| Formula | System | Functional | Remark | Classical capture barrier from the configuration-coordinate curves (electron capture at charge -3) [eV] |
|---|---|---|---|---|
| monoclinic HfO2 | Au_Hf, net spin 0 μB at charge -3 and 1 μB at charge -4 | r²SCAN | it has rearranged away from the named sites; one charge is never the lowest (negative U); such barriers missed their lab check, and real ones can be far lower | 0.45 |